formula  symmetry  case  measured  method  remark  vacuum work function [eV]
Pt2TaSi3  -  (010) surface slab, slab thickness of about 9 Å, indexed in the ordered cell, Ta atoms nearest the surface replaced with V  -  GGA-PBEsol  -  4.2
Ni2CoTa  -  (100) surface slab, thickness ~7 Å, Ru replacing the outermost Co atoms  -  HSE06 hybrid DFT  -  4.5
Ga2InPtLa(100) surface  P4/nmm  8.8 Å thick layer  -  r²SCAN+D3(BJ)  -  4.0
Ta3AsP2(11-20) surface  P-6m2  9.9 Å thick layer  -  r2SCAN meta-GGA  -  4.3
IrYb  -  (110) surface slab, approximately 12 Å thick  -  DFT-LDA  -  3.9
hcp Co(0001) surface  P6_3/mmc  9.9 Å thick layer  work function 5.2 eV (single crystal, (0001) face, angle-resolved photoemission)  HSE06 hybrid DFT  doubtful: the cells may be in different spin or electronic states, so their differences needn't come from the stated change  4.7
Pt2LaSrP2(11-20) surface  P-3m1  4.1 Å thick layer  -  r2SCAN meta-GGA  -  3.5
Pd3NiSb8  R-3  (0001) surface, 11.1 Å film  -  r2SCAN meta-GGA  -  4.5
Al2GaCuIr2Ti3(010) surface  Amm2  18.6 Å thick layer  -  GGA-PBEsol  -  4.4
La4AuAg2Ga  R-3m  (11-20) surface, 7.9 Å film  -  HSE06 hybrid DFT  -  3.1
AuBa2Si(11-20) surface  R3m  8.9 Å thick layer  -  HSE06 hybrid DFT  -  2.4
Zn3ZrY2(10-10) surface  P-3m1  8.4 Å thick layer  -  GGA-PBEsol  -  3.1
MnScSi(100) surface  P4/nmm  3.7 Å thick layer  -  HSE06 hybrid DFT  doubtful  3.2
SnV5(100) surface  Cmmm  8.7 Å thick layer  -  r²SCAN+D3(BJ)  -  4.8
MgSc3In2  P-3m1  (10-10) surface, 4.3 Å film  -  r2SCAN meta-GGA  -  3.7
PtCo2Mo(100) surface  I-4m2  7.3 Å thick layer  -  r2SCAN meta-GGA  -  4.7